Calculated properties

CO adsorbed on amorphous Al2O3 with 7.2 OH per nm², coverage 0.90 per nm², intact; RPBE-D3//r2SCAN+rVV10 (remark: not checked against measurements; one small patch, and a learned potential made the glass; the surface is metastable, as it has a lower form); adsorbate binding energy Eb (more negative = stronger binding) -0.31 eV
the reaction CH2CH* → CH2C* + H* on Ir(211); rev-vdW-DF2 (remark: not checked against measurements); reaction energy at infinite separation of the adsorbed species -0.17 eV
HfO2 (polar orthorhombic Pca2₁) doped with Mg on 3.12% of the cation sublattice and charge-balanced by vacancies on 1.56% of O sites, ε_biax = -1%, (111) film, one Hf31MgO63 SQS, monodomain, axes: 1 long, 3 along P (P = 0 in fluorite); r2SCAN+rVV10 (remark: not checked against measurements); e33 -1.40 C/m²; e31 -1.25 C/m²; e32 -1.40 C/m²; e15 -0.19 C/m²; e24 0.62 C/m²
the aqueous reaction HF + Si(SiH3)3(OSiH3) → SiF(SiH3)2(OSiH3) + SiH4, undissociated molecules at 1 mol/L in pure water, no explicit solvent; ωB97M-V/SMD//B3LYP-D4 (remark: checked against only a few measurements; the continuum hydrates HF too weakly); Gibbs free energy of reaction at 25 °C -131.6 kJ mol⁻¹; reaction energy (electronic, no ZPE or thermal corrections) -123.9 kJ mol⁻¹
aqueous-phase reaction with reactants H3PO4 + Si(OH)3(OB(OH)2) and products P(O)(OH)2(OB(OH)2) + Si(OH)4, in pure water, 1 M undissociated molecules, continuum solvation only; ωB97M-V/C-PCM//B3LYP-D4 (remark: checked against only a few measurements); Gibbs free energy of reaction at 25 °C 8.0 kJ mol⁻¹
gaseous Nb(NtBu)Br3, name: tribromo(tert-butylimido)niobium; ωB97M-V//ωB97X-D3(BJ); proportion of Nb 4d character in the extra electron's orbital in the optimised anion structure 70 %; proportion of Br 4p character in the extra electron's orbital in the optimised anion structure 21 %; fraction of the excess-electron orbital not spanned by the occupied free-atom shells at the anion equilibrium geometry 5 %; r_rms of the extra electron's orbital in the relaxed anion 1.7 Å
amorphous mixed oxide of indium, gallium and zinc in the atomic proportions 2:2:1, O atom (bonded to 1 In, 1 Ga and 1 Zn at 1.81 to 2.15 Å), non-defective cell, melt-quench realization 3; r2SCAN meta-GGA (remark: such values missed their lab check; a learned potential made the glass); ¹⁷O quadrupole coupling C_Q (eQV_zz/h) 5.92 MHz; EFG asymmetry parameter η 0.52
dehydrated surface of amorphous SiO2 bearing strained, exposed Si centers and 1.4 free OH groups per square nanometer, reaction [C6H5N]H* + HfCl4 → [C6H5N]HfCl3* + HCl at a full inhibitor layer of aniline (bound by aniline → C6H6N* + H*; 1.4 per nm²), A = 1.45 nm², P = 10 Pa; transition-state theory on r2SCAN+rVV10 (remark: not checked against measurements; from a constrained structure, not a true saddle; one patch of a glass that a learned potential made; the slab has a lower form; with estimated vibrations); log10 of net reaction events per site per second at 150 °C, disregarding competing reactions -6.0; log10 of net reaction events per site per second at 250 °C, disregarding competing reactions -4.6; log10 of net reaction events per site per second at 350 °C, disregarding competing reactions -4.0
a-InGaO (In:Ga = 1:5), Ga atom (bonded to 5 O; 2.67 Å from the defect) at an O vacancy holding two H (charge 0; as two H on metals; the missing O was bonded to 1 In and 3 Ga; nearest metals Ga at 2.1 Å, Ga at 2.1 Å, In at 2.3 Å, Ga at 2.8 Å and In at 3.5 Å); HSE06 on r2SCAN geometries (remark: such values missed their lab check; a learned potential made the glass); C_Q(⁷¹Ga) -22.6 MHz
clean Si(001)-2×1, reaction SiH3CH3(g) → SiH2CH3* + H* (dissociative adsorption) at neighbouring atoms of two dimers in one row (bare Ge and bare Ge), 2.36 nm² cell; rev-vdW-DF2//r2SCAN+rVV10 (remark: not checked against measurements; a state with two lone dangling bonds may have a lower, spin-polarized form); reaction energy relative to the separated reactants -1.15 eV
clean TiN(100), HfCl4 adsorbed on a full inhibitor layer of pyridine (bound by pyridine → C5H4N* + ½ H2; 4.5 per nm²), slab cell with a surface area of 1.78 nm²; r2SCAN+rVV10 (remark: not checked against measurements); molecular ΔE_ads (negative for binding) -0.40 eV
pristine ruthenium (0001) substrate, C atom (bonded to 2 C and N, and to Ru of the surface; C-C 1.42 to 1.44 Å, C-N 1.42 Å, C-surface Ru 2.35 Å) of intact adsorbed benzotriazole, surface concentration Γ = 0.99 nm⁻²; PBEsol ΔSCF on r2SCAN+rVV10 geometries (remark: its lab check passed, but had no case like this); binding energy Eb of the carbon 1s level with respect to the Fermi energy after calibration to one experimental line 285.64 eV
tetragonal (P42/nmc) Hf0.5Zr0.5O2 with Ce on 12.5% of the cation sites, clamped to the polar phase's (001) plane at 0% biaxial strain, in its own lowest orientation, one quasi-random Hf14Zr14Ce4O64 cell; r2SCAN+rVV10; effective CN of Ce 7.4; d_mean(Ce), bond length 2.295 Å; effective CN of Hf 6.3; d_mean(Hf), bond length 2.134 Å; effective CN of Zr 6.5; d_mean(Zr), bond length 2.156 Å
freestanding (100)-oriented monoclinic Hf0.5Zr0.5O2 (P21/c) thin film with a thickness of 6 cation layers, hafnium planes alternating with zirconium planes, each surface carrying 2 NH in place of 2 O per 27 Å² cell; r2SCAN+rVV10 (remark: not checked against measurements; sensitive to the arrangement of H); absolute vacuum-level difference between the two surfaces 0.00 eV; change in ionization potential relative to the bare film (from the bulk VBM, averaged over both surfaces) -1.68 eV
monoclinic Ga2O3, defect pair of the oxygen self-interstitial and the oxygen self-interstitial, net charge +2, at the O lattice position having 3 Ga atoms 1.84 to 1.94 Å away; r2SCAN meta-GGA; Bader atomic charge at a single O site (distance to defect centre: 2.6 Å) -1.28 e; Bader atomic charge at a single Ga site (distance to defect centre: 2.8 Å) 1.94 e; avg. Bader charge (2 O sites, 2.9 Å from defect center) -1.28 e; Bader atomic charge at a single O site (distance to defect centre: 3.3 Å) -1.29 e; avg. Bader charge (2 O sites, 3.4 Å from defect center) -1.30 e; Bader atomic charge at a single Ga site (distance to defect centre: 3.4 Å) 2.00 e
fivefold-coordinated site on ScF3(100), reaction Sc* + 3 F* + Al(CH3)3(g) → Sc vacancy + ScF2(CH3)(g) + AlF(CH3)2(g) at a top Sc atom (originally bonded to 5 F), A = 1.62 nm² per surface cell; HSE06-D3(BJ)//r2SCAN+rVV10 (remark: r2SCAN+rVV10 missed its lab check on which materials etch; the vacancy's form may be peculiar to r2SCAN+rVV10); total reaction energy per atom removed 6.32 eV
CH2CH* → CH2C* + H* on Co/Si-terminated CoSi(100); harmonic transition-state theory on RPBE//rev-vdW-DF2; log10 of the rate constant of the forward reaction in s⁻¹ at 200 °C -0.2; log10 of the rate constant of the forward reaction in s⁻¹ at 300 °C 2.1; log10 of the rate constant of the forward reaction in s⁻¹ at 400 °C 3.8; 300 °C reverse rate constant per site at unit coverages, log10(k/s⁻¹) 8.9
Ge(111) surface with each topmost Ge atom bonded to one H atom, etch step (*Ge)3GeH + HF(g) + H2O(g) → (*Ge)3GeF + H2(g) + H2O(g) (HF replacing H, with H2O as the proton's relay), 1.25 nm² slab model; HSE06-D3(BJ)//r2SCAN+rVV10 with a CCSD(T) cluster correction (remark: r2SCAN+rVV10 missed its lab check on barriers); energy barrier from the adsorbed reactants to the transition state 1.91 eV; saddle-point energy relative to the separated-reactant asymptote 1.36 eV; reverse barrier from the adsorbed products 1.93 eV
Si3Ge (space group P-4m2) in which Al replaces 0.694% of the Si atoms (2.5×10²⁰ cm⁻³), ordered alloy, periodic array of neutral dopants, site beside 2 Si and 2 Ge, at the undoped r2SCAN lattice, site symmetry mm2; r2SCAN meta-GGA (remark: not checked against measurements; another form is close in energy, and other methods may prefer it); (E_VBM − EF)_SOC − (E_VBM − EF)_noSOC for the rigid-band pristine host with the same number of holes 0.035 eV
a-InGaZnO4, O atom (bonded to 3 In and 1 Zn; 3.03 Å from the defect) at an O vacancy (charge +2; the missing O was bonded to 1 In, 1 Ga and 2 Zn; nearest metals Zn at 2.2 Å, Zn at 2.4 Å, In at 2.4 Å, Ga at 3.0 Å and In at 3.6 Å); HSE06 on r2SCAN geometries (remark: such values missed their lab check; a learned potential made the glass; includes a lasting rearrangement of the glass; the sign means little, as η is near 1); ¹⁷O quadrupole coupling C_Q (eQV_zz/h) -1.20 MHz
the CsCl-type IrAl(110) / 7 atomic planes of N-terminated rock-salt TaN(111) / CsCl-type IrAl(110) junction, listed from the bottom up, matched at 8:12:8 surface cells, strained by up to 3.2%, each crystal's close-packed rows turned from the last one's by 7° then 7°; RPBE (remark: the same calculation in r2SCAN missed its lab check; an idealized interface; a layer is distorted or partly rebuilt; a lower structure may exist); Wa, TaN/overlying IrAl interface 0.91 J/m²
Al2Sc (Fd-3m), Al on Sc's site; RPBE + defect scattering theory (remark: not checked against measurements); dρ_0/dc (c → 0) 18.2 μΩ cm per at.%
diamond cubic Si (Fd-3m), I on Si's site, charge +1; HSE06 (partly with r2SCAN force constants) + T-matrix (remark: not checked against measurements; rough, as its electronic state depends on the k-points); phonon-scattering resonance frequency f_res 2.1 THz
GaAs (No. 186), extrinsic (extra-plane) stacking fault on (0001); r2SCAN meta-GGA; expansion normal to the fault plane -0.056 Å; electron potential energy discontinuity at the fault, positive if higher on the cation-face side -0.001 eV
the second transition state in the aqueous cleavage of the Si-O bond of SiH3-OSiH3 (a cluster model of hydrogen silsesquioxane) by acid hydrolysis with H3O⁺, 3 further explicit waters, etchant at 1 mol/L, associative path; at this point: H transfer; ωB97M-V/SMD//B3LYP-D4; WBI(Si–O_leaving) 0.45; IAO partial charge of the central Si 0.97 e; IAO-derived partial atomic charge on the O being displaced -0.91 e
aqueous conversion of [CrF2(OH)3(H2O)]²⁻ (octahedral, quartet) to [CrF2(OH)3]²⁻ (square pyramidal, quartet), balanced with H2O(l); PBE0-D3(BJ)/SMD//B3LYP-D4 with no outer waters (remark: not checked against measurements); ΔG⦵ at 25 °C 10.9 kJ mol⁻¹
gaseous Zr(OtBu)2, name: bis(tert-butoxo)zirconium; binary-encounter-Bethe (BEB) theory on Hartree-Fock orbitals with an ωB97M-V threshold (remark: not checked against measurements; Hartree-Fock's electronic state may differ from DFT's; spin-contaminated); maximum total electron ionization cross section σ_max 28.2 Å²; electron energy at which the ionization cross section peaks 76 eV
HfSiO4 (No. 141), substitutional fluorine impurity at the oxygen site; r2SCAN meta-GGA; Q_Bader(F), q = +1 -0.88 e; Q_Bader(F), q = -1 -0.78 e
electron-attachment-induced dissociation of gaseous ReH into H⁻ and a neutral rhenium atom; CCSD(T)//ωB97X-D3(BJ) (remark: not checked against measurements); 0 K thermochemical limit for the reaction 1.29 eV
sinoite (Si2N2O), substitutional titanium impurity at the silicon site, ground-state structure at each charge state q; DD-r2SCAN (remark: not checked against measurements); transition level ε(0/−) measured from the VBM 5.03 eV; pressure coefficient of ε(0/-1) − EV 30 meV/GPa; pressure coefficient of the depth of the (0/-1) charge transition level below the conduction band edge 33 meV/GPa
(411)-oriented Mo surface (No. 229), non-reconstructed, misoriented from the (211) plane; DFT (PBEsol) (remark: not checked against measurements); specific surface energy 3.5 J/m²; vs expt.: Mo (Im-3m): mean surface energy 1.96 J/m² (solid at melting point)
the gas-phase reaction TiCl3(NHMe) → TiHCl3 + HN=CH2; transition-state theory on CCSD(T)//PBE0-D3(BJ) (remark: not checked against measurements; the saddle lies below the separated products); log10 k∞ (s⁻¹) at 200 °C -10.5; log10 k∞ (s⁻¹) at 300 °C -6.4; log10 k∞ (s⁻¹) at 400 °C -3.5